[r2SCAN] (20-23) NiAs-type TiSb surface: surface energy = 1.07 J/m2